α-cristobalite SiO2(101) surface with 4.9 single silanol groups per nm², band of the symmetric Al-C stretch of CH3 bonded to Al (one mode per cell) at the reacting site after the step Hf-O-H* + AlMe3 → Hf-O-AlMe2* + CH4 (earlier: HfCl4 binds at O-H and loses Cl as HCl, then H2O replaces the grafted group's Cl with OH, releasing HCl (three times)), A_cell = 1.6 nm²
functional: rev-vdW-DF2
remark: such values missed their lab check in r2SCAN+rVV10; the product may have lower forms
harmonic vibrational frequency: 549 1/cm